1. gaseous PH2Cl, name: chlorophosphine: G0W0@ωB97X-D3(BJ)//ωB97X-D3(BJ) (remark: not checked against measurements) binding energy of occupied level 6 (counted from the highest, with levels of like energy grouped) 20.7 eV, binding energy of occupied level 7 (counted from the highest, with levels of like energy grouped) 26.0 eV
2. gaseous Ti(NMe2)(OH)2, name: (dimethylamido)dihydroxotitanium: G0W0@ωB97X-D3(BJ)//ωB97X-D3(BJ) (remark: not checked against measurements) binding energy of occupied level 13 (counted from the highest, with levels of like energy grouped) 19.7 eV, binding energy of occupied level 14 (counted from the highest, with levels of like energy grouped) 22.7 eV, binding energy of occupied level 15 (counted from the highest, with levels of like energy grouped) 27.0 eV, binding energy of occupied level 16 (counted from the highest, with levels of like energy grouped) 29.7 eV
3. interstitial O near the a-HfO2/a-In2O3 interface, 1.4 Å into the amorphous In2O3 from interface 1, bonded to 2 In + 1 O at charge +2, bonded to 4 In at charge -2, Fermi level at the VBM of amorphous In2O3, against O2 molecules: HISS (remark: one site in one model; not converged with the cell's size; not checked against measurements) formation energy (charge -1) 3.51 eV, formation energy (charge -2) 5.14 eV
4. CdMg3Te4 [P-43m, no. 215], W_i defect, an ordered alloy: r2SCAN+rVV10 (remark: this charge state isn't settled) distance from the W atom to its nearest neighbour, Cd (charge +2) 2.90 Å, distance from the W atom to its nearest neighbour, Cd (charge +1) 2.86 Å
5. Re substituting for Nb in amorphous NbN, mean over sites: DFT-r2SCAN (remark: a learned potential made the glass) Bader charge of Re 0.85 e, Bader volume of Re 15.2 Å³, magnetic moment of Re 0 μB, distance from Re to its nearest atom 2.07 Å
6. GaAs, Te_As-Zn_Ga complex, charge 0, atom: Zn with 3 As at 2.41 Å and 1 Te at 2.68 Å, part of the defect: PBEsol ΔSCF on r2SCAN geometries (remark: such values missed their lab check, which had only other elements; one k-point can split like atoms by about 0.3 eV) core-level Zn 2p binding-energy shift (relative to Zn on Ga's site at charge -1) 0.43 eV
7. cubic Y2O3, Cu_Y defect, on the Y site with 6 O neighbours at a mean 2.28 Å, net spin 2 μB at charge 0 and 1 μB at charge -1, in a metastable form at charge -1: HISS (remark: such values missed their lab check) vertical emission energy if radiative (electron capture at charge 0) 3.32 eV, vertical photoionization energy (electron release from charge -1) 5.83 eV
8. aqueous cleavage of the Si-H bond of SiH2(CH3)-H (a cluster model of hydrogen-rich SiC or SiCO) by F⁻, 3 further explicit waters, etchant at 1 mol/L, associative path: B3LYP-D4/C-PCM (remark: this method missed its lab check) Gibbs energy rise at 25 °C (between the two points that set ωB97M-V's barrier) 120.2 kJ/mol
9. the reaction SiH3CH3* → SiH2CH3* + H* on Si-terminated tetragonal MoSi2(112) precovered with 12.1 O per nm², 1.24 nm² cell: RPBE//rev-vdW-DF2 (remark: the layer has a lower arrangement that the search missed; the surface itself rearranges; may include a further rebuilding of the surface; it binds differently on the clean surface) energy of the transition state less that on the clean surface, both relative to the gas 0.80 eV
10. hexagonal La2O3 [P-3m1, no. 164], Si_La defect, charge 0, spin 1/2, about Cs symmetry, nucleus: La with 7 O at 2.35 to 2.74 Å, 8.64 Å from the atom with the most spin: PBEsol on HSE06 geometries (remark: hardly checked against measurements for such a metal; this charge is never the stable one; probably depends on the cell's size; the orbital term is left out, and may be large; the isotropic part lacks core polarization) isotropic ¹³⁹La hyperfine coupling a 14.2 MHz, axial ¹³⁹La hyperfine coupling b (A∥ = a + 2b) -0.31 MHz
11. the reactant complex of the gas-phase abstraction HfCl4 + GeH3 → HfCl3 + GeH3Cl, doublet: ωB97X-D3(BJ) entropy at 298 K and 1 bar relative to the separated reactants -135.4 J/(mol K), Hf-Ge distance (additional bond between the two reactants) 3.06 Å, Hf-Ge Mayer bond order (additional bond between the two reactants) 0.32, total Hirshfeld charge on the first reactant's atoms -0.10 e, net spin population on the first reactant's atoms 0.34
12. decomposition of surface-bound CHCHCCH to surface-bound C2H2 and CHC on aluminum-terminated NiAl(100): harmonic transition-state theory on RPBE//rev-vdW-DF2 log10 of the forward rate constant in s⁻¹ (200 °C) -4.8, log10 of the forward rate constant in s⁻¹ (300 °C) -1.6, log10 of the forward rate constant in s⁻¹ (400 °C) 0.6, log10 of the backward rate constant in s⁻¹ (300 °C, per site at unit coverages) 0.0
13. amorphous In-Ga-O with In:Ga = 2:1, O atom (neighbours Ga at 1.90 Å (which has 4 O), In at 2.10 Å (5 O), In at 2.21 Å (5 O)), defect-free, quenched sample 3: HSE06 ΔSCF on r2SCAN geometries (remark: not checked against measurements; a learned potential made the glass) core-level O 1s binding-energy shift (relative to its element's mean in the defect-free film) -0.14 eV
14. reaction IrCl(CO)3(g) + SiHCl3(g) → Ir(SiCl3)(CO)3(g) + HCl(g): ωB97X-D3(BJ) transition-state entropy at 298 K and 1 bar (relative to the separated reactants, singlet path, step 1 of 2) -185.1 J/(mol K), zero-point contribution to the transition-state enthalpy (relative to the separated reactants, singlet path, step 1 of 2) -0.6 kJ/mol
15. 4H-SiC(0001):OH (all top Si atoms singly terminated), N atom (in C6H18N3Ti; bonded to 2 C and Ti; one of 3 alike) of the adsorbed product of the step O-H* + Ti(NMe2)4 → O-Ti(NMe2)3* + HNMe2, coverage 1.02 per nm²: r2SCAN on r2SCAN+rVV10 geometries (remark: an idealized termination; the product may have lower forms) Bader charge of N (ground state) -1.25 e, Bader charge of N (with the core hole, counting its charge) -1.18 e, adsorbate's gain of Bader electrons with the core hole (which overstates the charge transfer) 0.16, range of the initial-state N 1s shifts over the like atoms (highest less lowest) 0.16 eV
16. reactant complex of the gas-phase protolysis Rh(CH2CHCHCH2)Cp + CH3C(O)OH → Rh(CH2CHCHCH2)(CH3C(O)O) + CpH, singlet: ωB97X-D3(BJ) entropy at 298 K and 1 bar relative to the separated reactants -160.5 J/(mol K), total Hirshfeld charge on the first reactant's atoms 0.05 e
17. amorphous InGaZnO_x (In/Ga/Zn molar ratio 10/1/1), O atom (neighbours Ga at 1.88 Å (which has 4 O), In at 2.05 Å (5 O), In at 2.14 Å (3 O); 2.66 Å from the defect) at an O vacancy with one H 2.3 Å away (charge -1; as H on metal; the missing O was bonded to 3 In; the metals nearest to the vacant site are In at 1.5 Å, In at 1.9 Å, In at 2.3 Å, In at 3.1 Å and In at 3.5 Å): r2SCAN ΔSCF (remark: not checked against measurements; a learned potential made the glass; it may ionize in a larger cell; metals trap two of the electrons, and in HSE06 such forms are almost never as stable as charge +1; without the cell's charged background, about 0.2 eV higher per unit of positive charge) core-level O 1s binding-energy shift (relative to its element's mean in the defect-free film) 0.56 eV
18. N interstitial defect near the interface between SiO2 and the underlying Si3N4, 1.7 Å into the amorphous SiO2 from interface 1, bonded to 3 Si at charge +1, bonded to 2 Si at charge -3: TASK (remark: one site in one model; one charge is only metastable; includes a wider rearrangement of the stack; the defect moves or rebonds away from this site; not converged with the cell's size; the same calculation in HSE06 missed its lab check) transition level above valence band of amorphous Si3N4 (+1/0) -0.66 eV
19. amorphous In-Ga oxide (In:Ga = 1:2), O atom (bonded to 1 In and 2 Ga; 3.50 Å from the defect) at an O vacancy holding one H (charge -1; as H on metal; the missing O was bonded to 2 In and 1 Ga; nearest metals In at 1.6 Å, Ga at 1.8 Å, In at 2.5 Å, Ga at 3.1 Å and Ga at 3.3 Å): DFT-r2SCAN (remark: such values missed their lab check; a learned potential made the glass; metals trap two of the electrons, and in HSE06 such forms are almost never as stable as charge +1) quadrupole coupling C_Q of ¹⁷O 4.70 MHz, field-gradient asymmetry η 0.57
20. N2 adsorbate on a bare m-HfO2(001) slab, coverage 0.95 per nm², intact: r2SCAN+rVV10 (remark: the surface is metastable, as it has a lower form) net Bader charge on the adsorbate -0.02 e, vacuum level shift on adsorption -0.27 eV
21. amorphous In-Ga-Zn oxide (In:Ga:Zn = 2:2:1), O atom (neighbours Ga at 1.89 Å (which has 4 O), Zn at 2.00 Å (4 O), Ga at 2.03 Å (5 O), In at 2.24 Å (6 O)), defect-free, quenched sample 7, 1 eV broadening, energy scale calibrated to ZnO's measured peak: r2SCAN with a full core hole (remark: not checked against measurements; a learned potential made the glass) peak cross-section of the O K-edge absorption (1st of 3 peaks) 1.23 Mb, peak cross-section of the O K-edge absorption (2nd of 3 peaks) 0.80 Mb, peak cross-section of the O K-edge absorption (3rd of 3 peaks) 0.46 Mb
22. bilayer of GaSe-type GaInTe2 (Te-In-Ga-Te from the bottom) on GaSe-type GaInTe2 (Te-Ga-In-Te from the bottom) sliding from AbbA BccB to AbbA CaaC stacking, sites lettered from the bottom, anions in capitals: r2SCAN+rVV10 (remark: not checked against measurements; the shear stress is rough) peak interlayer shear stress 256 MPa
23. CHD* on Rh(100), chd: 1,3-cyclohexadiene: RPBE//rev-vdW-DF2 (remark: the same calculation in rev-vdW-DF2 missed its lab check on binding energies) harmonic free energy of adsorption at 10 Pa (200 °C) 0.32 eV, harmonic free energy of adsorption at 10 Pa (300 °C) 0.60 eV, harmonic free energy of adsorption at 10 Pa (400 °C) 0.88 eV
24. AlSb [F-43m], recoiling Al atom, bonded to 4 Sb, 144-atom cell at 0 K, kicked about 3° off [100], 53° from pointing at a bonded neighbour, on a line that passes 2.0 Å from the Sb atom 4.7 Å ahead, one trajectory after a recoil of 14.3 eV: PBEsol on r2SCAN geometries (remark: not checked against measurements; run without spin, though a magnetic state lies lower) energy stored in the relaxed damage 3.81 eV